{"formula": "TaW4Mo", "sg": "P2_1/m, No. 11", "case": "titanium dopant on a tantalum site, 1 out of 4", "xc": "HSE06 hybrid DFT", "density of states within about 0.4 eV of the Fermi level [states/eV per atom]": 0.332}
{"formula": "NbV4Pt5", "sg": "P4/mmm, No. 123", "case": "iron dopant on a platinum site (site 3 of 3), 10% Fe substitution", "xc": "optB88-vdW", "density of states within about 0.4 eV of the Fermi level [states/eV per atom]": 0.898}
{"formula": "MnRh2Ga", "sg": "Fm-3m, No. 225", "xc": "r²SCAN+rVV10", "density of states within about 0.4 eV of the Fermi level [states/eV per atom]": 0.572, "spin polarisation near the Fermi level [%]": 61.43, "largest spin moment on one atom [μB]": 3.814}
{"formula": "Ba3Ni2O6", "sg": "I4/mmm, No. 139", "xc": "DFT (PBEsol)", "density of states within about 0.4 eV of the Fermi level [states/eV per atom]": 0.626, "spin polarisation near the Fermi level [%]": 2.89, "shear modulus (Hill average) [GPa]": 50.40, "Young's modulus (Hill average) [GPa]": 131.1, "elastic constant C11 [GPa]": 170.3, "elastic constant C12 [GPa]": 104.1}
{"formula": "InNiGe", "sg": "F-43m", "case": "neutral In vacancy, 24-atom cell", "xc": "r2SCAN meta-GGA", "density of states within about 0.4 eV of the Fermi level [states/eV per atom]": 0.471}
{"formula": "CsRb2OsO4", "sg": "I-4m2, No. 119", "case": "iridium dopant on an osmium site, 1 out of 4", "xc": "DFT (PBEsol)", "remark": "doubtful: two programs disagree under PBEsol", "density of states within about 0.4 eV of the Fermi level [states/eV per atom]": 0.438, "spin polarisation near the Fermi level [%]": 49.67, "net spin moment of the cell [μB]": 5, "largest spin moment on one atom [μB]": 0.947}
{"formula": "RuCo2Ga4", "sg": "I4/mmm, No. 139", "xc": "r2SCAN meta-GGA", "remark": "doubtful: two programs disagree under PBEsol", "density of states within about 0.4 eV of the Fermi level [states/eV per atom]": 0.352, "largest spin moment on one atom [μB]": 0.570}
{"formula": "Zr3AlC2 MAX phase", "xc": "r²SCAN-L", "density of states within about 0.4 eV of the Fermi level [states/eV per atom]": 0.289}
{"formula": "MgRhPtAl", "sg": "F-43m, No. 216", "case": "copper dopant on a rhodium site, 1 out of 8", "xc": "HSE06 hybrid DFT", "density of states within about 0.4 eV of the Fermi level [states/eV per atom]": 0.291}
{"formula": "NiCu2Al", "sg": "P4/mmm, No. 123", "case": "indium dopant on an aluminum site, 1 out of 8", "xc": "r²SCAN+SOC", "density of states within about 0.4 eV of the Fermi level [states/eV per atom]": 0.410}
{"formula": "Ti4Hf3C3N4", "sg": "I4mm, No. 107", "case": "oxygen dopant on a nitrogen site (site 2 of 4), 12.5% O substitution", "xc": "HISS", "density of states within about 0.4 eV of the Fermi level [states/eV per atom]": 0.233}
{"formula": "Sc4PdNi2Cu", "sg": "R-3m", "case": "Cd substituting for Pd, 1 in 4", "xc": "AM05", "density of states within about 0.4 eV of the Fermi level [states/eV per atom]": 0.752}
{"formula": "Pt5PdSe12", "sg": "C2/m, No. 12", "case": "arsenic dopant on a selenium site (site 4 of 4), 1 out of 24", "xc": "vdW-DF", "density of states within about 0.4 eV of the Fermi level [states/eV per atom]": 0.200}
{"formula": "Mg4IrCu", "sg": "I422, No. 97", "xc": "r2SCAN meta-GGA", "density of states within about 0.4 eV of the Fermi level [states/eV per atom]": 0.264}
{"formula": "aluminum monosulfide (AlS)", "sg": "Fm-3m, No. 225", "xc": "DFT-LDA", "density of states within about 0.4 eV of the Fermi level [states/eV per atom]": 0.383}
{"formula": "PtSTe", "sg": "C2/m, No. 12", "case": "neutral sulfur-on-tellurium antisite, 36-atom simulation cell", "xc": "r2SCAN meta-GGA", "density of states within about 0.4 eV of the Fermi level [states/eV per atom]": 0.244}
{"formula": "Cr6InSi", "sg": "Pm-3, No. 200", "xc": "DFT-LDA", "density of states within about 0.4 eV of the Fermi level [states/eV per atom]": 0.714}
{"formula": "NbCo4Ni", "sg": "F-43m, No. 216", "case": "neutral niobium vacancy, 24-atom simulation cell", "xc": "AM05", "density of states within about 0.4 eV of the Fermi level [states/eV per atom]": 1.456, "spin polarisation near the Fermi level [%]": -62.20, "net spin moment of the cell [μB]": 23.08, "largest spin moment on one atom [μB]": 1.473}
{"formula": "Sc2Se", "sg": "P-3m1, No. 164", "xc": "HSE06 hybrid DFT", "density of states within about 0.4 eV of the Fermi level [states/eV per atom]": 0.859}
{"formula": "LaInAl", "sg": "P-6m2, No. 187", "case": "neutral aluminum-on-lanthanum antisite, 36-atom simulation cell", "xc": "DFT (PBEsol)", "density of states within about 0.4 eV of the Fermi level [states/eV per atom]": 0.510}
{"formula": "CoAlF6", "sg": "R-3, No. 148", "case": "tin dopant on an aluminum site, 1 out of 4", "xc": "BLYP", "density of states within about 0.4 eV of the Fermi level [states/eV per atom]": 0.455, "spin polarisation near the Fermi level [%]": -99.67, "net spin moment of the cell [μB]": 15, "largest spin moment on one atom [μB]": 3.095}
{"formula": "Ag5Al3", "sg": "C2/m, No. 12", "case": "neutral silver vacancy (site 3 of 3), 24-atom simulation cell", "xc": "r²SCAN+SOC", "density of states within about 0.4 eV of the Fermi level [states/eV per atom]": 0.252}
{"formula": "CrRh3", "sg": "Pm-3m, No. 221", "xc": "WC", "density of states within about 0.4 eV of the Fermi level [states/eV per atom]": 1.052, "spin polarisation near the Fermi level [%]": 33.22, "largest spin moment on one atom [μB]": 1.783}
{"formula": "Zr10MnSb5", "sg": "C2, No. 5", "xc": "HSE06 hybrid DFT", "density of states within about 0.4 eV of the Fermi level [states/eV per atom]": 0.564, "spin polarisation near the Fermi level [%]": -5.15, "largest spin moment on one atom [μB]": 4.175}
{"formula": "Ga3AlN2Sb2", "sg": "P1, No. 1", "case": "neutral antimony-on-gallium antisite (site 6 of 6), 32-atom simulation cell", "xc": "DFT-LDA", "density of states within about 0.4 eV of the Fermi level [states/eV per atom]": 0.222}
{"formula": "La3Co3Ni3As5P", "sg": "P1, No. 1", "case": "intermediate pair", "xc": "DFT-LDA", "density of states within about 0.4 eV of the Fermi level [states/eV per atom]": 0.625}
{"formula": "rock-salt zirconium carbide", "case": "cadmium dopant on a zirconium site, 25% Cd substitution", "xc": "DFT-LDA", "density of states within about 0.4 eV of the Fermi level [states/eV per atom]": 0.332}
{"formula": "orthorhombic Cu3AsS4", "xc": "optPBE-vdW", "density of states within about 0.4 eV of the Fermi level [states/eV per atom]": 0.202}
{"formula": "hexagonal zirconium monoxide", "case": "scandium dopant on a zirconium site (6-fold site), 11.1% Sc substitution", "xc": "HSE06 hybrid DFT", "density of states within about 0.4 eV of the Fermi level [states/eV per atom]": 0.144}
{"formula": "MnSn4", "sg": "Fmmm, No. 69", "case": "neutral manganese self-interstitial, 30-atom simulation cell", "xc": "DFT (PBEsol)", "density of states within about 0.4 eV of the Fermi level [states/eV per atom]": 0.625, "spin polarisation near the Fermi level [%]": -5.69, "net spin moment of the cell [μB]": 2.939, "largest spin moment on one atom [μB]": 2.854}
{"formula": "Ru6Al5P", "sg": "Immm, No. 71", "case": "neutral ruthenium vacancy (next to 7 Al, 1 P and 6 Ru), 24-atom simulation cell", "xc": "DFT (PBEsol)", "density of states within about 0.4 eV of the Fermi level [states/eV per atom]": 0.574}
{"formula": "Ni6TiGe4", "sg": "P-6m2", "xc": "r2SCAN meta-GGA", "density of states within about 0.4 eV of the Fermi level [states/eV per atom]": 0.562}